Q: What does DFT-HSE06 give for the In_Ga-v_N associate in α-GaN (charge +2, spin 1/2, about Cs symmetry, nucleus: Ga with 4 N at 1.94 to 1.95 Å, 3.29 Å from the atom with the most spin, mean of 2 alike) (remark: rough, as it's sensitive to the k-mesh; the isotropic part lacks core polarization)?
A: The Fermi contact term for ⁶⁹Ga is 16.9 MHz and the Ga-69 dipolar hyperfine constant A_dip (A∥ = A_iso + 2A_dip) is 1.70 MHz.